1. cadmoselite (CdSe), (10$\bar{1}$0) face, slab thickness = 7.5 Å: PET-OMat-S+D3(BJ) (machine-learned potential) γ$_{surf}$ 0.40 J m-2
2. LaFe2PN [Cmcm]: PBEsol Debye characteristic temperature from elastic data 514.8 K